- Si5C3Ge2 (space group Cm): PBE average distance from Ge to its 4 nearest neighbors 2.347 Å
- GeO6Ti2 (space group C222): PBE (remark: doubtful) average distance from Ge to its 4 nearest neighbors 1.757 Å
- GeMgO6Sn4 (space group Pmm2): r²SCAN+rVV10 average distance from Ge to its 4 nearest neighbors 2.068 Å
- Hf2SiGeTe8 (space group Cm): PBE+D3(BJ) average distance from Ge to its 4 nearest neighbors 2.713 Å, average distance from Si to its 4 nearest neighbors 2.657 Å
- GeN2OSi (space group Cc): PBE average distance from Ge to its 4 nearest neighbors 1.829 Å
- Cu4GeMn2S8Si (space group Pm): r2SCAN average distance from Ge to its 4 nearest neighbors 2.241 Å, average distance from Si to its 4 nearest neighbors 2.146 Å
- GeSi7 (space group C2/m): r2SCAN average distance from Ge to its 4 nearest neighbors 2.391 Å
- Ge7SiSn2 (space group Cm): r2SCAN average distance from Ge to its 4 nearest neighbors 2.507 Å, average distance from Si to its 4 nearest neighbors 2.481 Å
- GeO12Si4Sn (space group C2): PBEsol average distance from Ge to its 4 nearest neighbors 1.743 Å, average distance from Sn to its 4 nearest neighbors 1.938 Å
- GeO4Si (space group C222_1): PBE average distance from Ge to its 4 nearest neighbors 1.756 Å
- CGeSi9Sn (space group Cm): r2SCAN average distance from Ge to its 4 nearest neighbors 2.363 Å, average distance from C to its 4 nearest neighbors 2.093 Å
- GeSi2Sn (space group Cm): r2SCAN average distance from Ge to its 4 nearest neighbors 2.485 Å
- Ge3HfN8Sn4 (space group Pm): LDA average distance from Ge to its 4 nearest neighbors 1.864 Å, average distance from Hf to its 4 nearest neighbors 2.035 Å
- Al4BaGeSi3Zr (space group Pm): PBE average distance from Ge to its 4 nearest neighbors 2.599 Å, average distance from Si to its 4 nearest neighbors 2.536 Å
- Au2Ge5K6Si3 (space group Pm): r2SCAN average distance from Ge to its 4 nearest neighbors 2.584 Å, average distance from Si to its 4 nearest neighbors 2.510 Å
- Ge2N4Sn (space group P2_1/m): PBEsol average distance from Ge to its 4 nearest neighbors 1.854 Å
- Ge2O8SiSn (space group C2): PBE average distance from Ge to its 4 nearest neighbors 1.763 Å, average distance from Sn to its 4 nearest neighbors 1.973 Å
- Li2ZnSiGeO6 (space group P2): PBE average distance from Ge to its 4 nearest neighbors 1.763 Å, average distance from Si to its 4 nearest neighbors 1.644 Å
- PtAuSn6Ge2 (space group P1): PBEsol average distance from Ge to its 4 nearest neighbors 2.771 Å
- Ge3Si2Sn3 (space group Cm): r2SCAN average distance from Ge to its 4 nearest neighbors 2.558 Å, average distance from Si to its 4 nearest neighbors 2.522 Å
- GeSi10Sn (space group Pm): r2SCAN average distance from Ge to its 4 nearest neighbors 2.415 Å, average distance from Sn to its 4 nearest neighbors 2.551 Å
- GeN4SiZn2 (space group Pc): PBEsol average distance from Ge to its 4 nearest neighbors 1.861 Å, average distance from Si to its 4 nearest neighbors 1.754 Å
- C3GeSi6 (space group Cm): PBEsol average distance from Ge to its 4 nearest neighbors 2.142 Å, average distance from C to its 4 nearest neighbors 1.908 Å
- C3Ge2PbSi3Sn3 (space group Cm): r2SCAN average distance from Ge to its 4 nearest neighbors 2.580 Å, average distance from Pb to its 4 nearest neighbors 2.748 Å
- Ge2O7Y2 (space group C2/m): PBEsol average distance from Ge to its 4 nearest neighbors 1.757 Å
- GeSi9Sn2 (space group Fmm2): r2SCAN average distance from Ge to its 4 nearest neighbors 2.419 Å
- Li4Cd2SiGeO8 (space group C2): PBE average distance from Ge to its 4 nearest neighbors 1.785 Å, average distance from Si to its 4 nearest neighbors 1.660 Å
- GeN4Si2 (space group P2_1/m): PBEsol average distance from Ge to its 4 nearest neighbors 1.840 Å
- CGeO8Si2 (space group P3): PBE (remark: doubtful) average distance from Ge to its 4 nearest neighbors 1.776 Å
- CGe3Si6 (space group Cm): PBEsol average distance from Ge to its 4 nearest neighbors 2.335 Å, average distance from C to its 4 nearest neighbors 2.063 Å
- GeN8Si2Zr3 (space group C2): PBE average distance from Ge to its 4 nearest neighbors 1.945 Å, average distance from Si to its 4 nearest neighbors 1.760 Å
- GeO8Si3 (space group P3): PBE (remark: doubtful) average distance from Ge to its 4 nearest neighbors 1.761 Å